## In3GaP2As2 [R3m], Ge substituting for As (site 3 of 4), 1 in 12
HSE results
calculated electronic gap between occupied and empty levels: 0.000 eV

## rhombohedral In2Te3 [R-3c, No. 167], (10-11) surface plane, 6.1 Å slab
HSE results
remark: doubtful: it includes the strain energy of another functional's geometry
surface energy σ: 0.05 J m⁻²

## tau-MnAl
HSE results
density of states N(E) averaged over approximately E_F ± 0.4 eV: 0.397 states/eV per atom
electron spin polarization in an energy window around E_F: -46.79 %
highest spin moment of any atom: 3.666 Bohr magnetons
lab value: MnAl (τ, P4/mmm): ordered moment = 1.94 μB (for Mn)

## orthorhombic Mo3CrC4 [Imm2, No. 44], (100) surface plane, 4.3 Å slab
r²SCAN results
workfunction: 4.25 eV